The reaction O-H* + Cu(hfac)2 → O-Cu(hfac)* + Hhfac (first ligand exchange) on α-cristobalite SiO₂(101) terminated by 4.9 non-geminal single silanol groups per nm² (1.63 nm² surface cell) was studied in ωB97M-V//r2SCAN+rVV10 (remark: not checked against measurements), where its adsorption energy prior to reaction, negative for binding equals -1.38 eV, its energy of reaction between isolated reactants and isolated products equals 0.32 eV, its reaction energy ΔE, separated reactants → adsorbed products (before desorption) equals -0.61 eV and its desorption energy of the volatile product equals 0.94 eV.